First-principles data

Calculations on gaseous VH(OEt)3⁺ (triplet, rearranged, cation of: triethoxohydridovanadium) with ωB97X-D3(BJ) yield a zero-point energy EZP of 6.105 eV. Calculations on gaseous Sc(NMe2)3 (name: tris(dimethylamido)scandium) with ωB97X-D3(BJ) yield a zero-point energy EZP of 6.663 eV. With ωB97X-D3(BJ), we obtain for gaseous Ni(OH)(dmamp)⁻ (doublet, anion of: (1-dimethylamino-2-methyl-2-propoxo)(hydroxo)nickel) a zero-point energy EZP of 5.751 eV. Calculations on gaseous Sc(OH)(OEt)2⁻ (doublet, anion of: diethoxo(hydroxo)scandium) with ωB97X-D3(BJ) yield a zero-point energy EZP of 4.106 eV. With ωB97X-D3(BJ), we obtain for gaseous BBr3(NHMe2)⁺ (doublet, cation of: tribromo(dimethylamine)boron) a zero-point energy EZP of 2.838 eV.